DFT results

BaGe (space group Cmcm) (uniaxial [100] strain of +2%) was studied in GGA-PBE, where its calculated band-gap energy equals 0.00 eV. Within GGA-PBE, HfZrGe2O8 (space group I-4) is found to have a lattice parameter a of 4.911 Å, a lattice parameter c of 10.65 Å, a ρ of 7.021 g cm⁻³ and a mean nearest-neighbour distance of 1.862 Å. BaCa2Sn3O9 (space group P4/mmm) (on the lattice of BaSr2Sn3O9) was studied in PBE0@PBE, where its calculated Eg (direct) equals 4.404 eV. MgCdGa4O8 (space group F-43m) was studied in GGA-PBE, where its Voigt-Reuss-Hill Poisson ratio ν_VRH equals 0.326, its isotropic aggregate VP equals 6.525 km s⁻¹, its transverse sound velocity vt of the polycrystalline aggregate equals 3.315 km s⁻¹ and its elastic-constant Debye temperature TD equals 491.1 K. Mg3MnO4 (space group C2/m) (uniaxial [001] strain of -1.5%) was studied in PET-OMat-S (machine-learned potential), where its cell volume per atom equals 10.0 Å³ per atom. Within MACE-MPA-0 (machine-learned potential), Sr2SnRuO6 (space group I4/m) is found to have a cell volume per atom of 13.2 Å³ per atom. Within DFT-LDA, a nanosheet of ordered Mg0.5Hg0.5Br2 is found to have a valence band maximum below the vacuum level of 6.96 eV. Within GGA-PBEsol, GdGaGe (space group P-6m2) is found to have a net magnetic moment μ of 2.36 μB/atom. Within LAK, sphalerite-type CuF (remark: doubtful: it includes the strain energy of another functional's geometry) is found to have a total-energy difference E − E_I4/mmm of 36.47 meV/atom. Mn2ReCSn (space group P4/mmm) ((001) biaxial strain, ε = +1%) was studied in SCAN, where its net magnetic moment μ equals 1.03 μB/atom. Within PET-OMat-S (machine-learned potential), La2FeAlO6 (space group R-3) (remark: without LO-TO splitting) is found to have a top zone-centre optical mode of 597 1/cm. Within PBE+D3(BJ), NbReS3Te (space group P3m1) is found to have a DOS near EF (about ±0.2 eV) of 0.622 states/eV per atom.